1. α-cristobalite SiO2(101) with a single-silanol density of 4.9 nm⁻², loss peak (mostly the O-H stretch of weakly hydrogen-bonded OH bonded to Si) in the infrared difference spectrum (after less before, reacting groups only, field normal to the surface, 20 cm-1 line width) of the step Mo(CO)6 → Mo(CO)5* + CO, in-plane cell area of 1.6 nm²: r²SCAN+rVV10 (remark: not checked against measurements; the product may have lower forms) loss of infrared intensity per cell, expressed as that of a single line of equal height 25 km/mol